formula, symmetry, case, functional, remark, electron effective mass [m_e], observed
14H-SiC, -, "biaxial ε_∥ = -0.75%, (101̄0) plane", GFN1-xTB (tight binding), -, 0.64, unstrained SiC (phase not stated): electron mass = 0.6 m_e
tetragonal Pb₂HfZrO₆, "P4/mmm, no. 123", -, PBEsol, doubtful, 0.26, -